First-principles data

Within RPBE on r2SCAN geometries, the recoil ejection of Cl from the surface of H-passivated Si(100)-2×1 (one H on every dimer atom) after an uptake of 5.1 HCl/nm² (outermost Cl atom with 1 Cl-Si bond to the surface, recoil along the outward surface normal, 1.18 nm² cell, 0 K) (remark: the same calculation in r2SCAN missed its lab check on differences between elements' cohesive energies) is found to have an energy to remove a neutral Cl atom to infinity without relaxation of 4.15 eV.
Within r2SCAN, an O atom (bonded to 4 In; 3.26 Å from the defect) at an O vacancy with one H 2.4 Å away (charge -1; as H on metal; the missing O was bonded to 1 In, 1 Ga and 2 Zn; the metals nearest to the vacant site are In at 1.7 Å, In at 1.9 Å, Ga at 2.5 Å, In at 2.5 Å and In at 3.4 Å) in amorphous 3:2:1 indium-gallium-zinc oxide (remark: such values missed their lab check; a learned potential made the glass; it may ionize in a larger cell; metals trap two of the electrons, and in HSE06 such forms are almost never as stable as charge +1) is found to have a C_Q(¹⁷O) of -1.81 MHz and a η (EFG) of 0.28.
Within HISS, an O vacancy near the interface of SiO2 on Si0.75Ge0.25(110) strained to Si (5.1 Å into the amorphous SiO2 from interface 1, at a site bonded to 2 Si) (remark: one site in one model; shallow levels aren't counted) is found to have a lowest-energy charge state over the entire Si$_{0.75}$Ge$_{0.25}$ bandgap of 0.00 e.
Within PBEsol on HSE06 geometries, a complex of a Be dopant on an Al site and a Hf dopant on an Al site in 2H-AlN (charge -1, spin 1/2, about C1 symmetry, nucleus: Al with 4 N at 1.88 to 1.92 Å, 3.0 Å from the atom with the most spin) (remark: the isotropic part lacks core polarization) is found to have a ²⁷Al isotropic hyperfine coupling constant of 13.2 MHz and a ²⁷Al dipolar hyperfine coupling b (A$_{∥}$ = a$_{iso}$ + 2b) of 5.51 MHz.
Pd$_{2}$Si (P$\bar{6}$2m, No. 189) (Fe$_{2}$P-type, uniaxial tension along [10$\bar{1}$0], other stress components relaxed) was studied in r2SCAN, where its true stress at 1% tensile strain equals 1.05 GPa and its true stress at 2.5% tensile strain equals 2.66 GPa.
Within r2SCAN, Si substituting for Sc at the coincidence interface of Al3Sc(111) with Si-terminated 3C-SiC(111) (most favorable segregation site, 1 solute per 1.16 nm², supercell with 4:13 surface cells, rotation angle 13.9°, in-plane strains in SiC of 4.1% and 4.1%) (remark: an idealized interface, with no sites tried inside the SiC) is found to have a shortest Si–Si interatomic distance involving the solute of 2.35 Å, a closest Si-Al separation at the solute atom of 2.69 Å, a Bader charge on the Si solute atom of -1.10 e, a Hirshfeld magnetic moment of the Si solute of 0.00 Bohr magnetons and a Voronoi polyhedral volume of the Si solute atom of 16.4 Å^3.
H in an interstitial position in rhombohedral LaAlO$_{3}$ (total magnetic moment 1 μB for q = 0 and 0 μB for q = -1) was studied in r2SCAN (remark: one charge is never the lowest (negative U)), where its mass-weighted displacement ΔQ between charge states 0 and -1 equals 2.24 amu^½ Å and its max. atomic displacement, 0/-1 equals 0.77 Å.
An O atom (bonded to 1 In and 3 Ga; to 3 Ga without the defect; 2.76 Å from the defect) at interstitial H (charge -1; as a hydroxyl; nearest metals In at 2.5 Å, Ga at 2.6 Å, Ga at 2.6 Å, In at 3.0 Å and Ga at 3.2 Å) in non-crystalline In-Ga oxide of metal composition In:Ga = 1:5 was studied in LAK on r2SCAN geometries (remark: such values missed their lab check; a learned potential made the glass; metals trap two of the electrons, and in HSE06 such forms are almost never as stable as charge +1), where its C_Q(¹⁷O) equals -3.16 MHz.
the reaction Al(N(CH3)2)(Me-amd)* → Al(Me-amd)* + N(CH3)2* on Al/Cu-terminated η2-CuAl(001) (axes b < c < a) (Me-amd: N,N'-dimethylacetamidinate) was studied in r2SCAN+rVV10//rev-vdW-DF2 (remark: this method puts whole depositions too far uphill), where its energy change of the surface reaction, each species adsorbed on its own equals 0.63 eV.
a regular Si-O bond near the interface of SiO$_{2}$ on Si$_{0.5}$Ge$_{0.5}$(001) strained to Si (0.6 Å into the Si0.5Ge0.5 from interface 1, total charge 0, reaction: Si-O + HF → Si-F + H-O) was studied in r2SCAN + harmonic transition-state theory (remark: one path at one site in one model; only H's modes are counted, with one too many at the saddle; no tunnelling; not checked against measurements), where its KIE (k$_{H}$/k$_{D}$) of the forward reaction at 125 °C equals 1.6, its KIE (k$_{H}$/k$_{D}$) of the forward reaction at 400 °C equals 1.4, its kinetic isotope effect on the reverse rate constant, k$_{H}$/k$_{D}$, at 125 °C equals 1.8 and its kinetic isotope effect on the reverse rate constant, k$_{H}$/k$_{D}$, at 400 °C equals 1.4.
Within HSE06 on r2SCAN geometries, an In atom (bonded to 6 O; 3.58 Å from the defect) at an O vacancy with one H 3.0 Å away (charge -1; as H on metal; the missing O was bonded to 1 In, 1 Ga and 1 Zn; the metals nearest to the vacant site are Zn at 1.6 Å, In at 2.0 Å, Ga at 2.5 Å, Zn at 3.1 Å and Zn at 3.5 Å) in melt-quenched amorphous InGaZnO$_{4}$ (quench rate 270 K/ps) (remark: such values missed their lab check, which had only other elements; a learned potential made the glass; it may ionize in a larger cell; metals trap two of the electrons, and in HSE06 such forms are almost never as stable as charge +1; includes a lasting rearrangement of the glass) is found to have a ¹¹⁵In NMR quadrupolar coupling parameter C_Q of 327 MHz.
V/Ru(0001) (single adatom) was studied in PBEsol (remark: the same calculation in r2SCAN+rVV10 missed its lab check on barriers), where its minimum activation energy for surface diffusion by hopping equals 0.476 eV.
Within r2SCAN, Hg-substituted GaAs (F-43m, 3.12% Hg occupancy on the Ga site, 6.9×10²⁰ cm⁻³) (periodic dopants in the neutral charge state, lattice vectors of the r2SCAN-relaxed undoped host, spin-orbit effects omitted) (remark: the same calculation in HSE06 missed its lab check) is found to have an optical band gap widening of the undoped host with the same number of holes in the rigid-band model of 0.417 eV, a hole optical mass from rigid-band filling of the pure host to the same carrier concentration of 0.409 m_0 and an unscreened plasma frequency ħω_p (rigid-band model of the undoped host, same hole density) of 1.52 eV.
The O atom (of those within 4 Å) whose 1s level changes most at interstitial H (charge -1) in amorphous 4:1:1 indium-gallium-zinc oxide was studied in HSE06 ΔSCF on r2SCAN geometries (remark: not checked against measurements; a learned potential made the glass; without the cell's charged background, about 0.2 eV higher per unit of positive charge; some sites aren't minima in HSE06; some sites include a lasting rearrangement of the glass; most sites probably have a lower form), where its average O 1s chemical shift for oxygen bonded to 3 In (3 sites, relative to the mean oxygen binding energy in the defect-free film) equals -0.31 eV, its average O 1s chemical shift for oxygen bonded to 4 In (4 sites, relative to the mean oxygen binding energy in the defect-free film) equals -0.20 eV and its O 1s core-level shift (CLS) from the mean O 1s binding energy of the defect-free film, averaged over the 3 sites with 1 In and 2 Ga nearest neighbours equals 0.36 eV.
FE Hf$_{0.5}$Zr$_{0.5}$O$_{2}$(001) (Pca2_1) between Si-terminated CoSi$_{2}$(001) plates with no voltage across them (8 cation planes thick, ordered alloy, fluorite-type CoSi2 strained to fit the film, abrupt single-domain model, polarization counted from cubic fluorite, with 1/2 O added and 1/2 H added for each outermost cation at its top interface, polarized away from the top interface, at the interface that the polarization points away from) was studied in r2SCAN+rVV10 (remark: not checked against measurements; the electrode is strained by up to 5.1%; an electrode reconstructed), where its H(film)–Si(electrode) contacts per unit interface area equals 3.8 per nm², its shortest H(film)–Si(electrode) distance equals 1.54 Å, its mean contact distance between the film's hydrogen and the electrode's silicon atoms equals 1.54 Å, its O(film)–Si(electrode) contacts per unit interface area equals 11.4 per nm², its shortest O(film)–Si(electrode) distance equals 1.65 Å and its mean contact distance between the film's oxygen and the electrode's silicon atoms equals 1.66 Å.
Within rev-vdW-DF2 on r2SCAN+rVV10 geometries, the reaction Si-O + CH3OH → Si-OCH3 + H-O of one molecule with one Si-O bond in amorphous Zn2SiO4 (at one 1.58 Å bond picked for a low transition state, with the attacked Si bonded to 4 O, and the leaving O to 1 Si and 1 Zn at an angle of 136° to the bond) (remark: the same calculation in r2SCAN+rVV10 missed its lab check on reaction energies; a learned potential made the glass; other bonds change too; the search is unsure in glasses with a metal; the attacked bond doesn't fully break; counted from a lower form of the glass) is found to have an energy of the product minus that of the free molecule plus the empty glass of 0.15 eV.